When ScFeSi [P-62m] (double counting: fixed, bands: pbesol, kelvin: 600) is calculated with PBEsol+DMFT at 600 K with a fixed double counting, paramagnetic, the band gap of the paramagnetic state from DMFT is 0.0 eV, the mass renormalisation factor within DMFT is 2.33, the DMFT Sommerfeld coefficient C_el/T per formula unit is 27.9 mJ/(mol K²), the maximum single-axis long-lived local moment of the paramagnetic phase from DMFT is 1.23 μ_B and the highest DMFT-calculated instantaneous local moment along the quantization axis is 2.08 μ_B.